First-principles data

We ran DFT-r2SCAN on W₂Ru₂Cu₃Ni (Fmmm) and found that its formation energy from the elements is 0.2 eV/atom.
We ran DFT-r2SCAN on Rh6CuAg7 (Amm2) and found that its formation energy from the elements is 0.2 eV/atom.
When Al₃N₂As (Cmc2₁) is calculated with DFT-PBEsol, the formation energy from the elements is -1.0 eV/atom.
We ran DFT-r2SCAN on PuZn2 (Fd-3m) and found that its formation energy from the elements is -0.3 eV/atom.
When Cs₂KI₃ (P-3m1) is calculated with r2SCAN+D3(BJ)+SOC, the formation energy from the elements is -1.9 eV/atom.
We ran PET-OMat-S+D3(BJ) (machine-learned potential) on a freestanding sheet of MoSSe (Pmma) (1-layer) and found that its formation energy from the elements is -0.8 eV/atom.
We ran PET-OMAD-S (machine-learned potential) on Ba3Au4Cu2 (C2/m) and found that its formation energy from the elements is -0.4 eV/atom.
When ZrNb₃Al₂C₂ (P3m1) is calculated with optB88-vdW (remark: doubtful: it includes the strain energy of another functional's geometry), the formation energy from the elements is -0.6 eV/atom.
We ran DFT-HSE06 on Au4Ag4Sn (I4/mmm) (remark: doubtful: it includes the strain energy of another functional's geometry) and found that its formation energy from the elements is -0.1 eV/atom.
When TiTaMoIr (F-43m) is calculated with r2SCAN+SOC, the formation energy from the elements is -0.7 eV/atom.
When GaB₃P₄ (Amm2) is calculated with DFT-r2SCAN, the formation energy from the elements is -0.2 eV/atom.
When MgCu₆Zn₆ (P6/mmm) is calculated with BEEF-vdW (remark: doubtful: it includes the strain energy of another functional's geometry), the formation energy from the elements is -0.1 eV/atom.
When Sn₂SbSe₄ (Fdd2) is calculated with SevenNet-0 (machine-learned potential), the formation energy from the elements is -0.3 eV/atom.
When BiI₂Br (P1) is calculated with SCAN+rVV10, the formation energy from the elements is -0.8 eV/atom.
When SrZn₃ (Pmmn) is calculated with DFT (LDA) (remark: doubtful: it includes the strain energy of another functional's geometry), the formation energy from the elements is -0.2 eV/atom.
We ran DFT (LDA) on Zr₄CN₃ (P-3m1) (remark: doubtful: it includes the strain energy of another functional's geometry) and found that its formation energy from the elements is -1.8 eV/atom.